| Compound | Space group | Functional | Remark | Formation energy [eV per atom] | measured |
|---|---|---|---|---|---|
| Nb₄VCN₄ | P-6m2 | r2SCAN | - | -1.09 | - |
| In₂AlP₃ | Cm | r2SCAN | - | -0.09 | - |
| WCu₃ | P6₃/mmc | r2SCAN | - | 0.45 | - |
| ordered W₀.₇₅Mo₀.₂₅ | Ama2 | SevenNet-l3i5 (machine-learned potential) | - | -0.01 | - |
| SrCoSi₆ | P4/mmm | HSE06 | - | -0.07 | - |
| NaBeP | P63/mmc | PET-OMat-S+D3(BJ) (machine-learned potential) | - | -0.47 | - |
| CaNiIn₂ | Cmcm | optB88-vdW | doubtful: it includes the strain energy of another functional's geometry | -0.41 | - |
| ilmenite CoTiO₃ | - | SCAN+rVV10 | doubtful: it includes the strain energy of another functional's geometry | -2.61 | formation enthalpy -1207.5 kJ/mol (trigonal, 298 K) |
| ZrAgSn | F-43m | LDA | doubtful: it includes the strain energy of another functional's geometry | -0.12 | - |
| ordered Ga₀.₅Al₁.₅AsBi | P3m1 | HSE06 | - | -0.21 | - |
| SrFeF₆ | R-3 | r2SCAN+rVV10 | - | -2.98 | - |
| ZrSn₅O₃ | P31m | r2SCAN | - | -0.98 | - |
| LaAuZnGa₂ | I-4m2 | optB88-vdW | doubtful: it includes the strain energy of another functional's geometry | -0.62 | - |
| ordered CoAsSe₀.₂₅S₀.₇₅ | R3 | LDA | doubtful: it includes the strain energy of another functional's geometry | -0.60 | - |
| ordered Ga₀.₅Al₀.₅P₀.₂₅Sb₀.₇₅ | P3m1 | PBEsol | - | -0.17 | - |
| ordered Ga₀.₈₇₅Al₀.₁₂₅ | Fm-3m | LDA | - | 0.04 | - |
| Sc₂AsSe | Pmmn | HSE06 | doubtful: it includes the strain energy of another functional's geometry | -1.74 | - |
| ScBiSe₃ | P2₁/m | r2SCAN | - | -1.18 | - |
| Zr₃MoIr₂ | Cmmm | mBEEF | - | -0.69 | - |
| HgSbP | P3m1 | RPA@r2SCAN | doubtful: it includes the strain energy of another functional's geometry | 0.13 | - |
| YAl₂InO₆ | R-3 | PBEsol | - | -2.71 | - |
| ordered Hf₀.₇₅Ti₀.₂₅N | Cmmm | MACE-MPA-0 (machine-learned potential) | - | -1.80 | - |
| Tl₂CdSnTe₃Se | Cm | PET-MAD-S 1.6 (machine-learned potential) | - | -0.35 | - |
| Mg₃Pb₄S₇ | R-3m | r2SCAN+SOC | doubtful: it includes the strain energy of another functional's geometry | -0.98 | - |
| MgHfN₂ | I-42d | HSE06 | doubtful: it includes the strain energy of another functional's geometry | -1.33 | - |
| MoSTe | C2/m | rVV10 | - | -0.37 | - |
| InGaAlP₃ | Cmc2₁ | LDA | - | -0.41 | - |
| HfNb₄Mo | Amm2 | HSE06 | - | 0.02 | - |
| YInSe₃ | Pnma | WC | doubtful: it includes the strain energy of another functional's geometry | -1.14 | - |
| Ni₃In₂Bi | P6/mmm | SevenNet-0 (machine-learned potential) | - | -0.12 | - |
| Lu₃TeS₂ | P-3m1 | r2SCAN | - | -1.80 | - |
| V₂Co₃Ni | Cmmm | r2SCAN+rVV10 | - | -0.05 | - |